{"compound": "Be4Se2Te3Zn", "space_group": "I-4m2, #119", "method": "HSE06", "calculated minimum direct band gap [eV]": 2.435}
{"compound": "BInN2", "space_group": "P-4m2, #115", "system": "(110) plane strained biaxially by +0.75%", "method": "PBEsol", "E(ε) − E(0) [meV atom⁻¹]": 1.145, "avg. in-plane stress (+ = tension) [GPa]": 2.609}
{"compound": "InAl4P4Sb", "space_group": "R3m", "method": "HSE06", "calculated bandgap energy [eV]": 0.9}
{"compound": "MoReS3Te", "space_group": "P3m1, #156", "method": "rMS-RPBEl", "remark": "doubtful: it includes the strain energy of another functional's geometry", "ΔH_f [eV atom⁻¹]": -0.3}